Simulation summary

| compound | symmetry | theory | remark | ZrC–ZrO mixing energy (Fm-3m endmembers as reference) [meV/atom] |
|---|---|---|---|---|
| Zr4C3O | Pm-3m | MS2 | doubtful: the cell and its end members may not have kept one structure | -118.0 |